Crystal, Space group, Case, Theory, Remark, Defect formation energy [eV]
tetragonal Ir₂RuNb, "P4/mmm, tetragonal", "neutral Nb antisite on the Ru site, 32-atom cell, from the pure elements", HSE06, doubtful: it includes the strain energy of another functional's geometry, 0.11
rhombohedral NbTaC₂, "R3m, rhombohedral", "neutral vacant Nb site, 28-atom cell, from the pure elements", optB88-vdW, doubtful: it includes the strain energy of another functional's geometry, 5.77
rhombohedral La₂PTe, "R-3m, rhombohedral", "neutral H at an interstitial site, 28-atom cell, from the pure elements", PET-OMAD-S (machine-learned potential), -, -0.73
CaLa2Cu4Si4, Immm, "neutral La vacancy, 33-atom cell, from the pure elements", HSE06, doubtful: it includes the strain energy of another functional's geometry, 4.93